DFT results

- an O vacancy with added N near the interface of Al2O3 on cation-terminated In0.5Ga0.5As(001), 0.1 Å into the In0.5Ga0.5As from interface 1, the upper cation-terminated (001) face of In0.5Ga0.5As against Al2O3: r²SCAN (remark: one site in one model; a metastable level in HSE06; includes a wider rearrangement of the stack; the same calculation in HSE06 missed its lab check) transition level above valence band of In0.5Ga0.5As (0/-1) 0.11 eV
- V_As near the In$_{0.5}$Ga$_{0.5}$As/InP(001) interface, with the In$_{0.5}$Ga$_{0.5}$As pseudomorphic, in the In$_{0.5}$Ga$_{0.5}$As, 3.7 Å away from interface 1, site bonded to 2 gallium and 2 indium atoms: TASK (remark: one site in one model; not converged with the cell's size; the same calculation in HSE06 missed its lab check) transition level above valence band of In0.5Ga0.5As (+1/-1) 0.67 eV